Computed values

non-crystalline Si26.1Mg15.3O40.4N18.1 was studied in r2SCAN with HSE06's shift (remark: a learned potential made the glass), where its computed Tauc-plot optical bandgap equals 5.27 eV and its refractive index at a wavelength of 633 nm equals 1.715.
non-crystalline Mg-Al-Ta-O (cation ratio Mg:Al:Ta = 55:35:10) was studied in a learned potential, where its specific mass equals 3.794 g/cm3, its atomic number density equals 85.56 atoms/nm³ and its average cation coordination equals 4.814.
non-crystalline antimony-tellurium-selenium (25 at.% Sb, 21 at.% Te and 54 at.% Se) was studied in r2SCAN+rVV10 (remark: a learned potential made the glass), where its gravimetric density equals 5.277 g/cm3, its E-modulus equals 19.5 GPa, its average bond distance equals 2.653 Å and its energy of formation ΔE_f equals -0.0746 eV atom⁻¹.
Within r2SCAN+rVV10, non-crystalline germanium-arsenic-selenium (30 at.% Ge, 15 at.% As and 55 at.% Se) (remark: a learned potential made the glass) is found to have a gravimetric density of 4.431 g/cm3, an E-modulus of 20.2 GPa, a mean coordination number (MCN) of 2.75, an average bond distance of 2.415 Å and an energy of formation ΔE_f of -0.132 eV atom⁻¹.
non-crystalline Si25.1Al14.1O39.5N21.3 was studied in r2SCAN+rVV10 (remark: a learned potential made the glass), where its gravimetric density equals 2.833 g/cm3, its E-modulus equals 148 GPa, its average cation CN equals 4.16, its average bond distance equals 1.741 Å and its energy of formation ΔE_f equals -2.29 eV atom⁻¹.
amorphous B39Y30Si26P5 oxide was studied in r2SCAN with HSE06's shift (remark: a learned potential made the glass), where its computed Tauc-plot optical bandgap equals 6.82 eV and its refractive index at a wavelength of 633 nm equals 1.683.
non-crystalline P-doped SiO2 (11 cation % P) was studied in r2SCAN+rVV10 (remark: a learned potential made the glass), where its gravimetric density equals 2.312 g/cm3, its E-modulus equals 68.3 GPa, its average cation CN equals 4.01, its average bond distance equals 1.612 Å and its energy of formation ΔE_f equals -2.88 eV atom⁻¹.
Within r2SCAN with HSE06's shift, non-crystalline La36.1Hf4O55.1N4.8 (remark: a learned potential made the glass) is found to have a computed Tauc-plot optical bandgap of 3.50 eV and a refractive index at a wavelength of 633 nm of 2.142.
Within r2SCAN with HSE06's shift, amorphous La72Ti18Hf10 oxide (remark: a learned potential made the glass) is found to have a computed Tauc-plot optical bandgap of 4.77 eV and a refractive index at a wavelength of 633 nm of 2.083.
Within r2SCAN with HSE06's shift, non-crystalline germanium-selenium-sulfur (5 at.% Ge, 55 at.% Se and 40 at.% S) (remark: a learned potential made the glass; this method failed a lab check: Tauc gap, between like materials) is found to have a computed Tauc-plot optical bandgap of 1.84 eV.
Within r2SCAN+rVV10, non-crystalline Si0.188C0.725N0.087:H (31 at.% H, 2.228 g/cc) (remark: a learned potential made the glass) is found to have an E-modulus of 161 GPa, a mean coordination number (MCN) of 3.48, an average bond distance of 1.631 Å, an energy of formation ΔE_f of 0.0936 eV atom⁻¹ and a pressure (−Tr(σ)/3) of 5.9 GPa.
amorphous Sn61Zn27Hf12 oxide was studied in r2SCAN with HSE06's shift (remark: a learned potential made the glass), where its computed Tauc-plot optical bandgap equals 2.51 eV and its refractive index at a wavelength of 633 nm equals 2.072.
Within r2SCAN, non-crystalline Ta15.2Si11.8La6.7O55.7N10.6 (remark: a learned potential made the glass) is found to have a computed E_g (with band tails) of 3.13 eV.
non-crystalline germanium-antimony-selenium-sulfur (5 at.% Ge, 34 at.% Sb, 56 at.% Se and 5 at.% S) was studied in r2SCAN+rVV10 (remark: a learned potential made the glass), where its gravimetric density equals 4.972 g/cm3, its E-modulus equals 18.2 GPa, its mean coordination number (MCN) equals 2.51, its average bond distance equals 2.585 Å and its energy of formation ΔE_f equals -0.204 eV atom⁻¹.
non-crystalline La20.3Sc20.3O56.4N3 was studied in r2SCAN with HSE06's shift (remark: a learned potential made the glass), where its computed Tauc-plot optical bandgap equals 4.03 eV and its refractive index at a wavelength of 633 nm equals 2.122.
non-crystalline Ta-Ti-Zr-La-O (cation ratio Ta:Ti:Zr:La = 35:26:22:17) was studied in r2SCAN (remark: a learned potential made the glass), where its DC dielectric constant equals 23.6.
Within r2SCAN with HSE06's shift, non-crystalline PSe9 (remark: a learned potential made the glass) is found to have a refractive index at a wavelength of 1550 nm of 2.713.
Within r2SCAN+rVV10, non-crystalline Bi-Ba-O (cation ratio Bi:Ba = 65:35) (remark: a learned potential made the glass) is found to have a gravimetric density of 7.047 g/cm3, an E-modulus of 34.4 GPa, an average cation CN of 5.00, an average bond distance of 2.441 Å and an energy of formation ΔE_f of -1.80 eV atom⁻¹.
Within r2SCAN, non-crystalline Si-Al-La-O (cation ratio Si:Al:La = 37:35:28) (remark: a learned potential made the glass) is found to have a DC dielectric constant of 11.4.
non-crystalline Si-La-O (cation ratio Si:La = 65:35) was studied in r2SCAN (remark: a learned potential made the glass), where its DC dielectric constant equals 10.1.
non-crystalline germanium-tellurium-selenium (15 at.% Ge, 51 at.% Te and 34 at.% Se) was studied in r2SCAN+rVV10 (remark: a learned potential made the glass), where its gravimetric density equals 5.030 g/cm3, its E-modulus equals 17.2 GPa, its mean coordination number (MCN) equals 2.40, its average bond distance equals 2.585 Å and its energy of formation ΔE_f equals -0.0122 eV atom⁻¹.
Within r2SCAN, non-crystalline La-Hf-Pb-Te-O (cation ratio La:Hf:Pb:Te = 59:31:5:5) (remark: a learned potential made the glass) is found to have a DC dielectric constant of 22.5.
Within r2SCAN, amorphous iron-cobalt-zirconium (53 at.% Fe, 34 at.% Co and 13 at.% Zr) (remark: a learned potential made the glass) is found to have a gravimetric density of 7.869 g/cm3, a mean coordination number (MCN) of 12.6, an average bond distance of 2.644 Å and an energy of formation ΔE_f of 0.00932 eV atom⁻¹.
Within r2SCAN, non-crystalline Si-Na-B-O (cation ratio Si:Na:B = 62:29:9) (remark: a learned potential made the glass) is found to have a DC dielectric constant of 5.17.